Calculated properties

Compound  Case  Method  Remark  Result
(101) surface of α-cristobalite SiO₂ with 4.9 Q³ silanols/nm²  band of the O-H stretch of weakly hydrogen-bonded OH bonded to Si (the lower in wavenumber of 2 such; one mode per cell) at the reacting site before the step Mg-O-H* + Hf(NMe2)4 → Mg-O-Hf(NMe2)3* + HNMe2 (earlier: MgCp2 binds at O-H and loses Cp as CpH, then H2O replaces the grafted group's Cp with OH, releasing CpH), 1.6 nm² per periodic cell  DFT (PBEsol)  other bonds also changed, which the equation doesn't show  mean length of the stretching bonds 0.988 Å
hydroxylated α-Al2O3(0001), with 15.3 bridging OH per nm²  band of the Al-O stretch of OH bonded to two Al (mixed with the bend of OH bonded to two Al; 3 modes per cell) at the reacting site after the step O-H* + O-MoF5* → (O)2MoF4* + HF (earlier: MoF6 binds at O-H and loses F as HF), 1.4 nm² cell  rev-vdW-DF2  the product may have lower forms  mean length of the stretching bonds 1.808 Å
otherwise H-covered Si(001)-2×1  band of the symmetric Si-H stretch of SiH3 bonded to Si (one mode per cell) at the reacting site after the step SiH3Cl(g) → SiH3* + Cl* (at the two atoms of one dimer (bare Si and bare Si)), 2.4 nm² cell  rev-vdW-DF2  the product may have lower forms  mean length of the stretching bonds 1.497 Å
amorphous InGaZnO4 with 6.9 OH per nm²  band of the W-O stretch of OH bonded to Ga and W (mixed with the bend of OH bonded to Ga and In; one mode per cell) at the reacting site before the step O-H* + O-WF5* → (O)2WF4* + HF (earlier: WF6 binds at O-H and loses F as HF), 1.2 nm² cell  rev-vdW-DF2  one small patch, and a learned potential made the glass  mean length of the stretching bonds 2.069 Å
bare β-Si3N4(0001)  band of the antisymmetric Si-N stretch of N bonded to three Si (mixed with the skeletal bend at Si bonded to four N; the lower in wavenumber of 2 such; one mode per cell) at the reacting site after the step SiMe3(NMe2) → SiMe3* + NMe2*, 1.5 nm² cell  r2SCAN+rVV10  the product may have lower forms  mean length of the stretching bonds 1.771 Å; Cartesian force constant between the bond's two atoms (along the bond) 13.2 eV/Å²; share of the named motion in the band 44 %
bare Mo(110)  band of the symmetric C-H stretch of CH2 bonded to C and three Mo (one mode per cell) at the reacting site before the step Et* + H* → C2H6 (earlier: C2H6 dissociates at a bond to H), 1.1 nm² cell  rev-vdW-DF2  -  mean length of the stretching bonds 1.135 Å
hydroxylated (001) surface of monoclinic HfO₂ with 7.6 bridging OH groups per nm²  band of the O-H stretch of hydrogen-bonded OH bonded to two Hf (one mode per cell) at the reacting site after the step O-H* + O-MoO2Cl* → (O)2MoO2* + HCl (earlier: MoO2Cl2 binds at O-H and loses Cl as HCl), 1.1 nm² per periodic cell  DFT (PBEsol)  the product may have lower forms  mean length of the stretching bonds 1.036 Å
clean germanium (100) surface with p(2×2) dimer buckling  band of the Ge-O stretch of O bonded to Ge and Mo (one mode per cell) at the reacting site after the step MoO2Cl2 → MoO2Cl* + Cl*, 1.3 nm² per periodic cell  DFT (PBEsol)  the product may have lower forms  mean length of the stretching bonds 1.908 Å